Computed values

## hydroxylated (101) face of α-cristobalite SiO$_{2}$ with 4.9 OH nm⁻² present as single silanols, band of the Si-O stretch of OH bonded to Si (the lower in wavenumber of 2 such; 2 modes per cell) at the reacting site after the step O-H* + Mo(NMe2)4 → O-Mo(NMe2)3* + HNMe2, 1.6 nm² surface cell
rev-vdW-DF2 results
remark: such values missed their lab check in r2SCAN+rVV10; the product may have lower forms
harmonic wavenumber (intensity-weighted mean): 879 cm-1

## Ru(0001) (clean), band of the symmetric C-H stretch of CH3 bonded to three Ru (one mode per cell) at the reacting site after the step NMe2* → NMe* + CH3* (earlier: NMe2 is adsorbed alone), 1.0 nm² surface cell
PBEsol results
remark: such values missed their lab check in r2SCAN+rVV10; the product may have lower forms
harmonic wavenumber: 2648 cm-1

## otherwise hydrogen-terminated Si(110) surface, band of the Si-H stretch of SiH bonded to Ge and two Si (one mode per cell) beside the reacting site before the step SiH3CH3(g) → SiH2CH3* + H* (at two bonded surface atoms (bare Ge and bare Ge)), 1.3 nm² surface cell
rev-vdW-DF2 results
harmonic wavenumber: 2049 cm-1

## β-Si3N4(0001) with 6.0 NH2 and 6.0 NH per nm², band of the rock of CH3 bonded to Si (mixed with the Si-N stretch of NH2 bonded to Si; the highest in wavenumber of 3 such; 3 modes per cell) at the reacting site after the step N-H* + SiMe3Cl → N-SiMe3* + HCl, 1.5 nm² cell
r2SCAN+rVV10 results
remark: such values missed their lab check in r2SCAN+rVV10; the product may have lower forms
harmonic wavenumber (intensity-weighted mean): 857 cm-1
harmonic wavenumber with D in place of H: 756 cm-1